Calculated properties

- Pd3Pt4V2 (space group C2/m, No. 12): DFT-r2SCAN size of the spin moment per vanadium atom with spin-orbit interaction included 1.33 μB
- EuPb3 (space group Pm-3m, No. 221): DFT-r2SCAN size of the spin moment per europium atom with spin-orbit interaction included 6.86 μB
- MnIr4CuGa2 (space group P4/mmm): DFT-r2SCAN size of the spin moment per manganese atom with spin-orbit interaction included 3.60 μB
- NbTe2 (space group P6_3/mmc, No. 194): r2SCAN+rVV10 size of the spin moment per niobium atom with spin-orbit interaction included 0.57 μB, net spin moment μ_S from a spin-orbit calculation 0.80 μB per formula unit
- NpO5Tl4 (space group I4/m, No. 87): DFT-r2SCAN size of the spin moment per neptunium atom with spin-orbit interaction included 0.93 μB
- Ni3Pa2O8 (space group C2/m): r2SCAN+U size of the spin moment per nickel atom with spin-orbit interaction included 1.67 μB
- Co3Cu3O12Te2 (space group I2_13, No. 199): r2SCAN+U size of the spin moment per copper atom with spin-orbit interaction included 0.72 μB, size of the spin moment per cobalt atom with spin-orbit interaction included 2.59 μB, net spin moment μ_S from a spin-orbit calculation 3.00 μB per formula unit
- Ir3La2MnSb4 (space group P-4m2, No. 115): DFT-r2SCAN size of the spin moment per manganese atom with spin-orbit interaction included 3.93 μB, net spin moment μ_S from a spin-orbit calculation 3.97 μB per formula unit
- Li2NpO6Pb (space group R3, No. 146): DFT-r2SCAN size of the spin moment per neptunium atom with spin-orbit interaction included 0.95 μB
- RbSr2OsO5 (space group Immm): DFT-r2SCAN size of the spin moment per osmium atom with spin-orbit interaction included 1.18 μB
- MnCuAuZn (space group F-43m): DFT-r2SCAN size of the spin moment per manganese atom with spin-orbit interaction included 4.02 μB, net spin moment μ_S from a spin-orbit calculation 4.11 μB per formula unit
- As2IrLaRh (space group P4/nmm, No. 129): DFT-r2SCAN size of the spin moment per rhodium atom with spin-orbit interaction included 0.38 μB
- K5O5Pu (space group C2/c, No. 15): r2SCAN+U size of the spin moment per plutonium atom with spin-orbit interaction included 2.57 μB, net spin moment μ_S from a spin-orbit calculation 2.89 μB per formula unit
- MnNi2Te6 (space group C2/m, No. 12): r2SCAN+rVV10 size of the spin moment per manganese atom with spin-orbit interaction included 3.64 μB
- CrO6SbTi (space group P4_2nm, No. 102): r2SCAN+U size of the spin moment per chromium atom with spin-orbit interaction included 2.43 μB
- AuCu4Mn (space group Pmmm, No. 47): DFT-r2SCAN size of the spin moment per manganese atom with spin-orbit interaction included 3.89 μB
- C15 Fe2Yb: DFT-r2SCAN size of the spin moment per iron atom with spin-orbit interaction included 2.69 μB
- Cl6CoK2Pb (space group P-1, No. 2): r2SCAN+U+rVV10 size of the spin moment per cobalt atom with spin-orbit interaction included 2.67 μB
- Np3S8Tl4Y (space group R-3m, No. 166): r2SCAN+rVV10 size of the spin moment per neptunium atom with spin-orbit interaction included 3.48 μB
- Ra2UZrO6 (space group Fm-3m): r2SCAN+U size of the spin moment per uranium atom with spin-orbit interaction included 1.56 μB
- CeCu3Rb2Te5 (space group C2/m, No. 12): r2SCAN+rVV10 size of the spin moment per cerium atom with spin-orbit interaction included 0.88 μB, net spin moment μ_S from a spin-orbit calculation 0.73 μB per formula unit
- Cu4Ni4Pt (space group I4/mmm, No. 139): DFT-r2SCAN size of the spin moment per nickel atom with spin-orbit interaction included 0.49 μB
- C8H16Cl6O5Re2 (space group P-1, No. 2): r2SCAN+rVV10 size of the spin moment per rhenium atom with spin-orbit interaction included 0.13 μB
- Ag2F6Pu (space group Immm, No. 71): r2SCAN+U size of the spin moment per plutonium atom with spin-orbit interaction included 3.41 μB, net spin moment μ_S from a spin-orbit calculation 3.85 μB per formula unit